Computed values

Ti2VSi3 (space group Amm2), -0.5% biaxial strain in the (010) plane by r2SCAN => longest distance from V to its first shell of neighbours 2.831 Å, strain normal to the (010) plane 0.457 %
Ta7V (space group Pmmm), +1.6% biaxial strain parallel to (100) by r2SCAN => longest distance from V to its first shell of neighbours 2.854 Å, strain normal to the (100) plane -1.823 %
VW3 (space group Immm) by r2SCAN => longest distance from V to its first shell of neighbours 2.710 Å
WV2C (space group Cmcm), uniaxially strained by +2% along [100] by r2SCAN => longest distance from V to its first shell of neighbours 2.405 Å, mean transverse strain -0.623 %